When the reaction In* + 3 F* + 3 H(Me2amd)(g) → In vacancy + In(Me2amd)3(g) + 3 HF(g) (Me2amd = N,N'-dimethylacetamidinate) at a top In atom (originally bonded to 6 F) on (01-12) surface of InF3 (periodic surface cell, 1.17 nm² in area) is calculated with HSE06-D3(BJ)//r2SCAN+rVV10 (remark: r2SCAN+rVV10 missed its lab check on which materials etch), the total reaction energy per atom removed is 4.15 eV. We ran r2SCAN on a Zn atom (bonded to 3 O; to 4 O without the defect; 2.24 Å from the defect) at an O vacancy (charge 0; the missing O was bonded to 1 In, 1 Ga and 1 Zn; nearest metals In at 1.6 Å, Ga at 1.7 Å, Zn at 2.2 Å, Zn at 3.0 Å and Ga at 3.6 Å) in amorphous form of InGaZnO4 (remark: not checked against measurements; a learned potential made the glass; with the core hole its sign may differ) and found that its Zn 1s BE shift (initial state only) vs. mean Zn BE of the defect-free film is 0.59 eV and its Zn 1s binding energy shift in the initial-state approximation, relative to the same atom without the defect is 0.80 eV. We ran r2SCAN with HSE06 band edges on a ruthenium interstitial in Pb2ZrTiO6 (R3m, rhombohedral) (remark: a lower state may be missing) and found that its no-phonon line energy for hole trapping by the defect in charge state +1 is 2.16 eV, its Franck–Condon shift for hole capture at charge +1 is 0.55 eV, its avg. phonon energy (h⁺ capture at q = +1) is 49 meV, its lower bound on the Huang–Rhys factor S for hole capture in charge state +1 is 11.1, its classical hole capture barrier from the configuration coordinate diagram (initial charge +1) is 1.18 eV and its emission FWHM at 300 K for hole capture in charge state +1 is 0.45 eV. We ran LAK on r2SCAN geometries on an O atom (bonded to 3 In; 3.27 Å from the defect) at an O vacancy (charge 0; the missing O was bonded to 4 In; nearest metals In at 1.8 Å, In at 2.2 Å, In at 2.9 Å, In at 3.0 Å and In at 3.1 Å) in amorphous form of In2O3 (remark: such values missed their lab check; a learned potential made the glass; it may ionize in a larger cell; includes a lasting rearrangement of the glass) and found that its nuclear quadrupole coupling constant C_Q of ¹⁷O is 5.00 MHz.